Calculated properties

Calculations on Ir substituting for Pt (IrPt) in cubic Pt2Al (#225) (on 1 of 16 sublattice sites) with DFT (r2SCAN) yield a ΔE_sub of 1.06 eV.
Calculations on Ir substituting for Co (IrCo) in cubic FeCoNiAl (#216) (on 1 of 8 sublattice sites) with DFT-LDA (remark: doubtful: it includes the strain energy of another functional's geometry) yield a ΔE_sub of -0.14 eV.
With r²SCAN+rVV10, we obtain for Pt substituting for Ir in YIrZn (Cmcm) (1 in 12) a ΔE_sub of -0.93 eV.
With DFT (r2SCAN), we obtain for Co substituting for Fe (site 4 of 4) in Fe15Ni (Pm-3m) (1 in 30) a ΔE_sub of -0.41 eV.
Calculations on Sr substituting for Ba (SrBa) in rhombohedral BaBiO3 (on 1 of 6 sublattice sites) with DFT (PBEsol) yield a ΔE_sub of 0.17 eV.
Calculations on N substituting for O in CsCOF3 (P21/c) (1 in 4) with hybrid DFT (HSE06) yield a ΔE_sub of 5.27 eV.
Calculations on Pt substituting for Se (site 1 of 3) in HfSe3 (P21/m) (1 in 24) with r²SCAN+D3(BJ) yield a ΔE_sub of 1.28 eV.
Calculations on Ge substituting for P (GeP) in monoclinic SrHfP2O8 (#12) (on 1 of 6 sublattice sites) with DFT (PBEsol) yield a ΔE_sub of 5.10 eV.
With DFT-LDA, we obtain for In substituting for Mg (InMg) (13-fold site) in hexagonal Mg6YAg4 (#187) (on 1 of 18 sublattice sites) (remark: doubtful: it includes the strain energy of another functional's geometry) a ΔE_sub of -0.04 eV.
With WC, we obtain for Sn substituting for Ta (SnTa) in orthorhombic LiTaO3 (#63) (on 1 of 6 sublattice sites) (remark: doubtful: it includes the strain energy of another functional's geometry) a ΔE_sub of 6.93 eV.
Calculations on As substituting for C in RbAgC2 (P4/mmm) (1 in 16) with DFT (PBEsol) yield a ΔE_sub of 1.73 eV.
Calculations on Mg substituting for In (MgIn) (site 3 of 5) in tetragonal Ca3In12Sn (#123) (on 1 of 24 sublattice sites) with optB88-vdW (remark: doubtful: it includes the strain energy of another functional's geometry) yield a ΔE_sub of 0.16 eV.
Calculations on Zn substituting for Ni in CuNiP (F-43m) (1 in 8) with mBEEF (remark: doubtful: it includes the strain energy of another functional's geometry) yield a ΔE_sub of 0.60 eV.
With BLYP, we obtain for vanadium substituting for Cr in cubic Laves phase TiCr2 (on 1 of 16 sublattice sites) (remark: doubtful: it includes the strain energy of another functional's geometry) a ΔE_sub of 0.11 eV.
Calculations on Te substituting for Se in Hf2SnS5Se (P3m1) (1 in 4) with MACE-MPA-0+D3(BJ) (machine-learned potential) yield a ΔE_sub of 0.81 eV.
With DFT (r2SCAN), we obtain for Hf substituting for Nb (HfNb) in tetragonal NbRu2Ni (#123) (on 1 of 8 sublattice sites) a ΔE_sub of -0.33 eV.
With hybrid DFT (HSE06), we obtain for Sb substituting for Ta (SbTa) in tetragonal TaWN (#129) (on 1 of 8 sublattice sites) a ΔE_sub of 5.61 eV.
With hybrid DFT (HSE06), we obtain for Pt substituting for Pd (PtPd) (site 2 of 5) in tetragonal ScNbPd14 (#123) (on 1 of 28 sublattice sites) a ΔE_sub of 0.10 eV.
With DFT (PBEsol), we obtain for Co substituting for Si (CoSi) (site 3 of 4) in rhombohedral SiGe (#146) (on 1 of 24 sublattice sites) a ΔE_sub of 1.40 eV.
With DFT (r2SCAN), we obtain for Ge substituting for Ga (10-fold site) in Sc3Cu2Ga3 (Cmcm) (1 in 18) a ΔE_sub of -0.31 eV.
Calculations on Al substituting for Sn (AlSn) in trigonal AuSnAs (#156) (on 1 of 9 sublattice sites) with DFT (r2SCAN) (remark: doubtful) yield a ΔE_sub of -0.27 eV.
With DFT (PBEsol), we obtain for Ag substituting for Zn (AgZn) (site 1 of 3) in tetragonal CaZn11 (#141) (on 1 of 22 sublattice sites) a ΔE_sub of -0.26 eV.
With PET-OMat-S (machine-learned potential), we obtain for Fe substituting for Mo (next to 4 Mo, 1 Ta and 3 Ti) in Ti3TaMo8 (Immm) (1 in 24) a ΔE_sub of 0.29 eV.
Calculations on P substituting for Se (PSe) (site 1 of 3) in monoclinic Nb2W2S5Se3 (#6) (on 1 of 6 sublattice sites) with r²SCAN+D3(BJ) yield a ΔE_sub of 1.68 eV.